DFT results

compound, system, theory, remark, result
bond scission of adsorbed CH2C(O)O that gives CH2CO* and O* on copper (111), -, rev-vdW-DF2, this method missed its lab check; the top lies below the separated reactants or products, "E_TS − E_IS, with the adsorbed reactant as initial state 0.92 eV"
bond scission in cyclo[C(CH(CH3)2)CH2CH2CH(CH3)CH2CH2]* that forms cyclo[C(CH(CH3)2)CH2CH2CH(CH3)CH2CH]* and an adatom of H on Ru(10-15), -, r²SCAN+rVV10//rev-vdW-DF2, the same calculation in rev-vdW-DF2 missed its lab check, "E_TS − E_IS, with the adsorbed reactant as initial state 0.01 eV"
reaction cyclo[CH(SiH3)CHCHCHCH]* → cyclo[CH(SiH2)CHCHCHCH]* + H* on Si/Ti-terminated C54-TiSi2(131) (axes a < b < c), -, RPBE//rev-vdW-DF2, -, "E_TS − E_IS, with the adsorbed reactant as initial state 0.06 eV; energy of the activated complex relative to the reactant in the gas phase -0.60 eV"
reaction Mo((CH3)3CN)2Cl2* → Mo(CH3C(CH2)(CH3)N)((CH3)3CN)Cl2* + H* on Mo(110) precovered with 6.8 N per nm², lateral cell area: 1.75 nm², rev-vdW-DF2, "this method missed its lab check on clean surfaces' barriers; the surface itself rearranges; the layer rearranges into a higher form than its reference, and a lower one may exist; it may split as it lands", "E_TS − E_IS, with the adsorbed reactant as initial state 1.05 eV"